DFT results

rev-vdW-DF2 predicts that Co(CH₂CHCH₂)(CO)₃ adsorbed on the Si-terminated CoSi₂(111) surface (remark: an adsorbed state has a lower form, perhaps behind a barrier) has a longest intra-adsorbate Co-C bond length of 2.11 angstrom, an intramolecular C–C bond length of the adsorbed species of 1.41 angstrom and a length of the C–O bond in the adsorbed state of 1.15 angstrom.